Calculated properties

- InAlP2 (P-4m2), -3% uniaxial strain along [001], other dimensions held: GFN1-xTB (tight binding) (remark: without LO-TO splitting) highest optical phonon frequency at Γ 395 cm-1
- In$_{4}$Te$_{2}$SeS (No. 42): DFT (PBE) volume 31.3 Å³ per atom